DFT results

[HSE06] KRbAgRhF6 (F-43m) (remark: doubtful: it includes the strain energy of another functional's geometry): Rb₂AgRhF₆–K₂AgRhF₆ mixing energy (Fm-3m endmembers as reference) = 0.512 meV per atom